Simulation summary

ordered MoS1.25Se0.75 (P3m1, #156) by GFN1-xTB (tight binding) (remark: doubtful: it relaxed to a cell whose proportions differ from the given one's by over 8%) → calculated widest DOS gap near the Fermi level EF 0.376 eV, calculated highest occupied to lowest unoccupied eigenvalue gap 0.376 eV
ordered InGa0.5Al0.5O3 (R3, #146), neutral gallium-on-indium antisite defect (GaIn) (site 1 of 2), supercell of 40 atoms by HSE06@PBE → calculated widest DOS gap near the Fermi level EF 3.471 eV, calculated highest occupied to lowest unoccupied eigenvalue gap 3.471 eV
Al8P3As5 (R3m), neutral Al vacancy (site 8 of 8), 48-atom cell by PBE+D3(BJ) (remark: doubtful: the moment doesn't fit the electron count, so bands are partly filled on this k-mesh) → calculated widest DOS gap near the Fermi level EF 0.558 eV, calculated highest occupied to lowest unoccupied eigenvalue gap 0.000 eV
stannite-type copper zinc tin sulphide, aluminum substitutional on zinc (AlZn), on 1 of 4 sublattice sites by GGA-PBE → calculated widest DOS gap near the Fermi level EF 0.303 eV, calculated highest occupied to lowest unoccupied eigenvalue gap 0.000 eV
BiAsO4 (I41/a), neutral Cu interstitial, 24-atom cell by DFT-LDA → calculated widest DOS gap near the Fermi level EF 0.538 eV, calculated highest occupied to lowest unoccupied eigenvalue gap 0.000 eV
Sc2BiO4Cl (P4/mmm) by GGA-PBEsol → calculated widest DOS gap near the Fermi level EF 2.214 eV, calculated highest occupied to lowest unoccupied eigenvalue gap 2.214 eV
ordered In0.5Ga0.5S (Pmn21, #31), neutral indium-on-gallium antisite defect (InGa), supercell of 32 atoms by HSE06@PBE → calculated widest DOS gap near the Fermi level EF 2.099 eV, calculated highest occupied to lowest unoccupied eigenvalue gap 2.099 eV
chalcopyrite zinc germanium diarsenide by MS2 → calculated widest DOS gap near the Fermi level EF 0.560 eV, calculated highest occupied to lowest unoccupied eigenvalue gap 0.560 eV [observed: band gap = 1.15 eV (chalcopyrite, at Γ)]
In3GaAlP5 (R3m) by GGA-PBE → calculated widest DOS gap near the Fermi level EF 0.774 eV, calculated highest occupied to lowest unoccupied eigenvalue gap 0.774 eV
GaSc2N3 (P3m1) by r2SCAN+rVV10 → calculated widest DOS gap near the Fermi level EF 2.384 eV, calculated highest occupied to lowest unoccupied eigenvalue gap 2.384 eV
zinc-blende beryllium selenide (F-43m, #216) by PBE+D3(BJ) → calculated widest DOS gap near the Fermi level EF 3.798 eV, calculated highest occupied to lowest unoccupied eigenvalue gap 3.798 eV [observed: band gap = 4.0 eV]
ordered AlSe0.5S0.5, arsenic substitutional on sulfur (AsS) in a sheet, on 1 of 8 sublattice sites by HSE06@PBE → calculated widest DOS gap near the Fermi level EF 1.352 eV, calculated highest occupied to lowest unoccupied eigenvalue gap 0.991 eV, net spin magnetization integrated over the cell 1 μB, highest spin magnetic moment among all atomic sites 0.194 μB
In2AlAs3 (I-4m2), neutral In vacancy, 30-atom cell by optB88-vdW → calculated widest DOS gap near the Fermi level EF 0.445 eV, calculated highest occupied to lowest unoccupied eigenvalue gap 0.000 eV
ordered In0.5Ga0.5P0.5As0.5 (P1, #1), sulfur substitutional on arsenic (SAs) (site 3 of 3), on 1 of 6 sublattice sites by revPBE → calculated widest DOS gap near the Fermi level EF 0.428 eV, calculated highest occupied to lowest unoccupied eigenvalue gap 0.000 eV
2H-aluminium nitride, +2.4% biaxial strain in the (0001) plane by PBEsol+D3 → calculated widest DOS gap near the Fermi level EF 3.715 eV, calculated highest occupied to lowest unoccupied eigenvalue gap 3.715 eV [observed: unstrained AlN (2H, P63mc): band gap = 6.2 eV (300 K)]
4H-carborundum, phosphorus substitutional on carbon (PC) (site 1 of 2), -1.6% biaxial strain in the (0001) plane, 1/16 doping by GGA-PBEsol → calculated widest DOS gap near the Fermi level EF 0.679 eV, calculated highest occupied to lowest unoccupied eigenvalue gap 0.000 eV [observed: undoped SiC (4H, P63mc): band gap = 3.23 eV (approximate)]